{"compound": "La2Co2AlSi", "space_group": "P4mm", "method": "r2SCAN+rVV10", "density of states within about 0.2 eV of the Fermi level [states/eV per atom]": 0.528}